AgNa$_{2}$I$_{3}$ in No. 71 / SevenNet-l3i5+D3(BJ) (machine-learned potential) (remark: without LO-TO splitting) / highest zone-center phonon frequency: 148 cm-1
GaInZnSe$_{3}$Te in No. 1 / r²SCAN (remark: without LO-TO splitting) / highest zone-center phonon frequency: 238 cm-1